formula	symmetry	system	method	ΔE<sub>sub</sub> [eV]
Sc<sub>3</sub>AlN<sub>4</sub>	I4/mmm	substitutional Sn impurity at the Sc site (site 2 of 2), 1/12 substitution	PET-MAD-S 1.6+D3(BJ) (machine-learned potential)	5.01